NiB (space group Cmcm), (130) surface, no spin; r²SCAN; surface formation energy 1.98 J m-2